DFT results

Compound  Symmetry  Case  Theory  Remark  Result
GeSc<sub>2</sub>Te<sub>4</sub>  Cccm  -  PET-OMat-S (machine-learned potential)  -  average volume per atom 29.6 Å³ per atom
TlNb<sub>2</sub>VO<sub>8</sub>  C2/c  -  PBE+U  -  average volume per atom 12.3 Å³ per atom
Pt<sub>3</sub>Au<sub>2</sub>CuSn<sub>6</sub>  P-3m1  -  PET-OMat-S (machine-learned potential)  without LO-TO splitting  maximum zone-center phonon frequency (no LO-TO splitting) 222 cm⁻¹
TiVO<sub>4</sub>  I4<sub>1</sub>md  -  GGA-PBE  -  average DOS within approximately ±0.4 eV of the Fermi level 0.311 states/eV per atom; spin polarisation near the Fermi level 87.39 %; largest on-site spin moment 0.753 μB; relative energy E<sub>rel</sub> (reference: Pmn21 ordering) -2.399 meV atom⁻¹
ordered Hf<sub>0.75</sub>Ti<sub>0.25</sub>B  Cmmm  -  GGA-PBEsol  -  average volume per atom 13.2 Å³ per atom
SrCaSn<sub>2</sub>O<sub>6</sub>  P4/mmm  -  GGA-PBE  doubtful  hole conductivity effective mass (directional harmonic mean) 1.051 m_0
YGaAl<sub>2</sub>N<sub>4</sub>  P3m1  same cell size and shape as ScGaAl<sub>2</sub>N<sub>4</sub>  MACE-MPA-0 (machine-learned potential)  -  lowest optical-branch frequency at the BZ center (negative for an imaginary mode) 39.95 cm⁻¹
anti-Ruddlesden–Popper Ca<sub>4</sub>As<sub>2</sub>O  I4/mmm  +1% [001] uniaxial strain  GGA-PBE  -  hole conductivity effective mass (directional harmonic mean) 0.344 m_0